Calculated properties

crystal, symmetry, case, functional, remark, result
Ga1 Pd1 Sn1, "F-43m, cubic", with the lattice vectors of PdAlSn, r²SCAN+D3(BJ)-ATM, -, density of states within about 0.2 eV of the Fermi level 0.302 states/eV per atom; mean Fermi velocity 11.15 10⁵ m/s
C2 Cd1 Ge1 Ti4, "P-6m2, hexagonal", -, r2SCAN, -, volume 14 Å³/atom
Ge1 Mg3 O1, "Pm-3m, cubic", -, rev-vdW-DF2, without LO-TO splitting, top optical phonon 424 cm-1
Al2 Ca1 Ga1 Pt1, "I4mm, tetragonal", -, SCAN+rVV10, -, volume 19 Å³/atom
Zn2AlNO2, Cmc21, -, HSE06, -, calculated smallest direct gap 3.273 eV; hole mass (harmonic mean over directions) 1.012 m_e
Ge1 K2 Mg1 Te4, "I-42m, tetragonal", -, PET-OMAD-S (machine-learned potential), -, shear modulus (Hill average) 10.80 GPa; Young's modulus (Hill average) 27.25 GPa; elastic constant C11 31.74 GPa; elastic constant C12 11.33 GPa; elastic constant C13 9.86 GPa; elastic constant C33 48.07 GPa
Hg2 Pd1 Y3, "P-3m1, trigonal", -, HSE06, -, density of states within about 0.2 eV of the Fermi level 0.426 states/eV per atom; shear modulus (Hill average) 33.93 GPa; Young's modulus (Hill average) 88.68 GPa; elastic constant C11 121.5 GPa; elastic constant C12 58.28 GPa; elastic constant C13 48.59 GPa
Al2 Co3 Ti1, "P4/mmm, tetragonal", -, PET-OMat-S (machine-learned potential), -, bulk modulus 169 GPa